DFT results

We ran r²SCAN+rVV10 on an adsorbed Mo monomer on fully Cl-capped Si(111) (one Cl per topmost Si) (remark: it has partly or wholly broken a bond of the surface) and found that its shortest distance to an Cl atom at the transition state of the lowest-barrier hop is 2.29 Å, its adatom height at the transition state of the easiest hop, relative to the clean surface's outermost atom is -0.59 Å and its size of the adatom's Hirshfeld spin moment at the activated state of the easiest hop is 2.79 μB.